Simulation summary

## Nb2BP (P63/mmc)
DFT-HSE06 results
density of states within about 0.2 eV of the Fermi level: 0.230 states/eV per atom
shear modulus (Hill average): 154.0 GPa
Young's modulus (Hill average): 376.4 GPa
elastic constant C11: 368.0 GPa
elastic constant C12: 129.8 GPa
elastic constant C13: 153.2 GPa

## YInO$_2$ (R$\bar{3}$m)
DFT-r2SCAN results
density of states within about 0.2 eV of the Fermi level: 0.203 states/eV per atom
mean Fermi velocity: 5.143 10⁵ m/s

## YTaN2 (P63/mmc)
TM results
density of states within about 0.2 eV of the Fermi level: 0.037 states/eV per atom

## AlPdPtMg (F$\bar{4}$3m)
r2SCAN+SOC results
density of states within about 0.2 eV of the Fermi level: 0.368 states/eV per atom
mean Fermi velocity: 8.718 10⁵ m/s

## Ag$_3$Pd$_4$ (I4/mmm), at the lattice parameters of Au$_4$Ag$_3$
DFT-HSE06 results
density of states within about 0.2 eV of the Fermi level: 0.447 states/eV per atom

## SrZn2InSi (I4mm)
DFT-r2SCAN results
density of states within about 0.2 eV of the Fermi level: 0.218 states/eV per atom
Drude plasma energy (mean over directions): 4.591 eV
Drude plasma energy (in the basal plane): 5.255 eV
Drude plasma energy (along c): 2.828 eV
resistivity times mean free path, ρλ (mean over directions): 22.44 10⁻¹⁶ Ω m²
resistivity times mean free path, ρλ (in the basal plane): 17.41 10⁻¹⁶ Ω m²

## PdTa (P4/nmm), under biaxial strain of +3% in the (001) plane, other dimensions fixed
DFT-r2SCAN results
density of states within about 0.2 eV of the Fermi level: 0.529 states/eV per atom
mean Fermi velocity: 4.583 10⁵ m/s
energy relative to the unstrained cell: 42.67 meV/atom
mean in-plane stress, positive in tension: 12.91 GPa

## BaSi$_2$ (barium disilicide) (P6/mmm)
BEEF-vdW results
density of states within about 0.2 eV of the Fermi level: 0.629 states/eV per atom
mean Fermi velocity: 5.442 10⁵ m/s

## PtLaAsO (P4/nmm)
DFT-HSE06 results
density of states within about 0.2 eV of the Fermi level: 0.282 states/eV per atom

## Sb2CrO2Te3 (I4/mmm), on the lattice of Sb2CrO2Se3
DFT-PBEsol results
density of states within about 0.2 eV of the Fermi level: 0.462 states/eV per atom
spin polarisation near the Fermi level: 35.80 %
largest spin moment on one atom: 2.622 μB

## Al$_3$Ni$_2$Y (P6/mmm)
DFT-HSE06 results
density of states within about 0.2 eV of the Fermi level: 0.417 states/eV per atom

## Ga$_2$CuPd (P4/mmm), at the lattice parameters of PdCuAl$_2$
AM05 results
density of states within about 0.2 eV of the Fermi level: 0.214 states/eV per atom

## Pd$_3$CaB (P4mm)
r2SCAN+SOC results
density of states within about 0.2 eV of the Fermi level: 0.343 states/eV per atom

## GePb$_5$C$_2$ (P3m1)
DFT-r2SCAN results
density of states within about 0.2 eV of the Fermi level: 0.294 states/eV per atom

## Sn$_7$C (P$\bar{4}$3m), shear strain of +1.5% between the [001] and [110] directions
DFT-PBEsol results
density of states within about 0.2 eV of the Fermi level: 0.368 states/eV per atom
energy relative to the unstrained cell: 0.392 meV/atom
shear stress: 0.300 GPa

## SnTaSi$_2$CGe$_3$ (Cm)
DFT (LDA) results
density of states within about 0.2 eV of the Fermi level: 0.325 states/eV per atom

## CdLaMg$_4$ (P4/mmm)
DFT-PBEsol results
remark: doubtful
density of states within about 0.2 eV of the Fermi level: 0.496 states/eV per atom

## SnWV$_6$ (Pm$\bar{3}$)
DFT-r2SCAN results
density of states within about 0.2 eV of the Fermi level: 0.810 states/eV per atom

## ZrTiCN (R3m), at the lattice parameters of HfZrCN
DFT-PBEsol results
density of states within about 0.2 eV of the Fermi level: 0.343 states/eV per atom
mean Fermi velocity: 6.000 10⁵ m/s
Drude plasma energy (mean over directions): 5.650 eV
Drude plasma energy (in the basal plane): 5.652 eV
Drude plasma energy (along c): 5.645 eV
resistivity times mean free path, ρλ (mean over directions): 10.20 10⁻¹⁶ Ω m²

## Al$_4$Cu$_2$AgIr (Cmm2)
DFT-PBEsol results
density of states within about 0.2 eV of the Fermi level: 0.284 states/eV per atom
shear modulus (Hill average): 52.98 GPa
Young's modulus (Hill average): 142.2 GPa
Poisson's ratio (Hill average): 0.342
longitudinal speed of sound in a polycrystal: 5.247 km/s
transverse speed of sound in a polycrystal: 2.572 km/s

## Ru$_3$TiC (Pm$\bar{3}$m)
DFT-r2SCAN results
density of states within about 0.2 eV of the Fermi level: 0.259 states/eV per atom
Drude plasma energy (mean over directions): 3.974 eV
resistivity times mean free path, ρλ (mean over directions): 17.34 10⁻¹⁶ Ω m²

## Pd$_2$TiCa (P4/mmm)
MS2 results
density of states within about 0.2 eV of the Fermi level: 0.712 states/eV per atom

## MoVN$_2$ (P$\bar{3}$m1)
SCAN+rVV10 results
density of states within about 0.2 eV of the Fermi level: 0.471 states/eV per atom
mean Fermi velocity: 5.015 10⁵ m/s

## GaZn$_2$Lu$_3$ (P4/mmm)
DFT-HSE06 results
density of states within about 0.2 eV of the Fermi level: 0.466 states/eV per atom

## NiPdIn$_2$ (P4/mmm), at the lattice parameters of Mg$_2$PdNi
DFT-r2SCAN results
density of states within about 0.2 eV of the Fermi level: 0.359 states/eV per atom
mean Fermi velocity: 8.455 10⁵ m/s
largest spin moment on one atom: 0.000 μB

## GaRh$_2$Ba$_2$ (R$\bar{3}$m)
DFT-PBEsol results
density of states within about 0.2 eV of the Fermi level: 0.672 states/eV per atom
elastic constant C11: 68.71 GPa
elastic constant C12: 13.20 GPa
elastic constant C13: 2.15 GPa
elastic constant C33: 16.85 GPa
elastic constant C44: -2.77 GPa

## ZnTaZr (Imma), at the lattice parameters of ZrTaAl
r2SCAN+SOC results
density of states within about 0.2 eV of the Fermi level: 0.992 states/eV per atom

## Sc3Pd2Ni (P4/mmm), -3% uniaxial strain along [110]
r2SCAN+SOC results
density of states within about 0.2 eV of the Fermi level: 0.589 states/eV per atom
uniaxial stress, positive in tension: -3.641 GPa

## CuZrHf (P4/mmm), at the lattice parameters of HfTiCu
DFT-r2SCAN results
density of states within about 0.2 eV of the Fermi level: 0.465 states/eV per atom
Drude plasma energy (mean over directions): 3.864 eV
Drude plasma energy (in the basal plane): 4.081 eV
Drude plasma energy (along c): 3.388 eV
resistivity times mean free path, ρλ (mean over directions): 16.73 10⁻¹⁶ Ω m²
resistivity times mean free path, ρλ (in the basal plane): 14.39 10⁻¹⁶ Ω m²

## HfTi2Au (P4/mmm), on the lattice of HfZr2Au
DFT-HSE06 results
density of states within about 0.2 eV of the Fermi level: 0.494 states/eV per atom
mean Fermi velocity: 2.751 10⁵ m/s

## Ir$_3$Nb$_2$ (Immm)
mBEEF results
density of states within about 0.2 eV of the Fermi level: 0.815 states/eV per atom

## Au$_5$Pd (Cmmm)
DFT-HSE06 results
density of states within about 0.2 eV of the Fermi level: 0.234 states/eV per atom